Computed values

r2SCAN on r2SCAN+rVV10 geometries predicts that a t-HfO2 (101) slab in vacuum (P42/nmc, 3 cation layers) (4 oxygen per 45 Å² of each face exchanged for 2 fluorine apiece, indices for lattice parameters 3.6, 3.6 and 5.2 Å) (remark: not checked against measurements; the bare film is only metastable; it may have no barrier to the lower form; only metastable) has a ΔE per O → 2 F exchange vs. the bare slab (HF in, H2O out, negative if favorable) of -1.460 eV.